Simulation summary

Crystal & Symmetry & Method & Result & expt. \\
\hline
CsTlTa2S6 & Cm & r²SCAN & density ρ 4.99 g/cm^3; energy relative to the most stable decomposition products 25 meV/atom; E$_{coh}$ per atom 4.78 eV atom⁻¹ & - \\
LaOs$_{4}$P$_{4}$Y & P4/mmm & r²SCAN & density ρ 10.91 g/cm^3; energy relative to the most stable decomposition products 53 meV/atom; E$_{coh}$ per atom 6.28 eV atom⁻¹; electronic density of states at the Fermi level N(E$_{F}$) 0.35 per eV per atom & - \\
Al$_{2}$CsF$_{7}$ & P2/c & r2SCAN+rVV10 & density ρ 4.00 g/cm^3; energy relative to the most stable decomposition products 13 meV/atom; E$_{coh}$ per atom 5.22 eV atom⁻¹ & - \\
La3SbO3F3 & R-3m & r2SCAN+D4 & density ρ 5.96 g/cm^3; energy relative to the most stable decomposition products 40 meV/atom & - \\
Ni3ZnC & Pm-3m & r²SCAN & density ρ 8.10 g/cm^3; E$_{coh}$ per atom 4.66 eV atom⁻¹; electronic density of states at the Fermi level N(E$_{F}$) 0.89 per eV per atom & - \\
cubic carnegieite AlNaO$_{4}$Si & - & r²SCAN & density ρ 2.39 g/cm^3; energy relative to the most stable decomposition products 18 meV/atom; E$_{coh}$ per atom 5.92 eV atom⁻¹ & AlNaO4Si (high nepheline, orthorhombic): density = 2.47 g/cm³ (293 K) \\
Sr2CaI6 & P42/mnm & r2SCAN+rVV10 & density ρ 3.93 g/cm^3; energy relative to the most stable decomposition products 44 meV/atom; E$_{coh}$ per atom 3.52 eV atom⁻¹ & - \\
B$_{6}$NbW$_{2}$ & P6/mmm & r²SCAN & density ρ 10.91 g/cm^3; E$_{coh}$ per atom 6.90 eV atom⁻¹; electronic density of states at the Fermi level N(E$_{F}$) 0.49 per eV per atom & - \\